Computed values

CsAuSnSe$_{3}$ (C2/m) by r2SCAN+SOC => valence-band spin splitting 0.00 meV, k-linear spin-splitting coefficient of the valence band 0.00 eV Å, spin-orbit-induced spin splitting in the conduction band 0.00 meV, spin-splitting coefficient α for conduction electrons 0.00 eV Å
ScRhSi (P-62m) by r2SCAN meta-GGA => bulk modulus 163 GPa